Relaxed structures from a DFT study of the reaction SiHCl3* → SiHCl2* + Cl* on Si-terminated tetragonal MoSi2(112) precovered with 14.5 F per nm²

They can include metastable forms and reference structures, such as a clean host or a free molecule. Learned potentials proposed many of the starting structures, and made any amorphous part.

A slab (F18Mo24Si60), relaxed in rev-vdW-DF2 with the first 48 atoms held:
102
Lattice="12.8556 0 0 -3.222 9.6417 0 0 0 27.5" pbc="T T F"
Si 3.178 3.18 6
Si 9.606 3.18 6
Si -0.039 6.394 6
Si 6.389 6.394 6
Si 3.172 9.608 6
Si 9.6 9.608 6
Si 5.609 2.397 6.673
Si 12.036 2.397 6.673
Si 2.392 5.611 6.673
Si 8.82 5.611 6.673
Si -0.825 8.825 6.673
Si 5.603 8.825 6.673
Mo 1.581 1.583 7.321
Mo 8.009 1.583 7.321
Mo 4.793 4.797 7.321
Mo 11.22 4.797 7.321
Mo 1.576 8.011 7.321
Mo 8.004 8.011 7.321
Si 3.982 0.769 7.968
Si 10.41 0.769 7.968
Si 0.765 3.983 7.968
Si 7.193 3.983 7.968
Si 3.977 7.197 7.968
Si 10.404 7.197 7.968
Si 3.196 3.199 8.641
Si 9.624 3.199 8.641
Si -0.02 6.413 8.641
Si 6.407 6.413 8.641
Si 3.191 9.627 8.641
Si 9.619 9.627 8.641
Mo 5.597 2.385 9.289
Mo 12.024 2.385 9.289
Mo 2.38 5.599 9.289
Mo 8.808 5.599 9.289
Mo -0.836 8.813 9.289
Mo 5.591 8.813 9.289
Si 1.57 1.571 9.937
Si 7.997 1.571 9.937
Si 4.781 4.785 9.937
Si 11.209 4.785 9.937
Si 1.564 7.999 9.937
Si 7.992 7.999 9.937
Si 4 0.787 10.609
Si 10.428 0.787 10.609
Si 0.784 4.001 10.609
Si 7.212 4.001 10.609
Si 3.995 7.215 10.609
Si 10.423 7.215 10.609
Mo 3.188 3.183 11.249
Mo 9.606 3.19 11.234
Mo -0.035 6.413 11.226
Mo 6.39 6.387 11.235
Mo 3.194 9.604 11.211
Mo 9.604 9.619 11.229
Si 5.647 2.301 11.862
Si 2.321 5.624 11.894
Si 8.761 5.575 12.038
Si 5.595 8.724 11.97
Si -0.895 8.807 11.959
Si 11.99 2.348 12.066
Si 8.062 1.603 12.413
Si 1.633 8.049 12.428
Si 1.608 1.612 12.544
Si -1.613 4.843 12.461
Si 4.787 4.782 12.482
Si 8.067 8.062 12.467
Mo 4.033 0.745 13.168
Mo 0.807 4.079 13.154
Mo 3.96 7.179 13.207
Mo -2.397 7.251 13.246
Mo 10.313 0.816 13.286
Mo 7.171 3.964 13.28
Si 3.067 3.112 13.823
Si 5.353 2.598 14.27
Si -0.436 5.962 14.315
Si 8.781 2.487 14.541
Si 2.557 5.505 14.512
Si 5.269 8.95 14.509
Si 2.575 9.026 14.501
Si 5.591 5.848 14.55
Si -0.503 8.739 14.561
F 7.148 0.483 15.018
Si 11.409 2.345 15.032
F 0.013 3.147 15.042
F 9.551 6.081 15.015
F 0.56 7.31 15.024
F 7.993 9.266 15.014
F 0.527 0.706 15.071
Si 8.117 5.255 15.128
Si 9.61 8.807 15.057
F 10.459 3.71 15.221
F 7.197 6.731 15.295
F -0.835 5.557 15.829
F 5.227 5.347 16.046
F 5.66 8.681 16.044
F 8.537 2.224 16.112
F 2.378 5.443 16.109
F 2.254 8.752 16.06
F -0.687 9.116 16.12
F 11.416 1.782 16.52
F 9.618 8.28 16.556
F 8.155 4.855 16.662
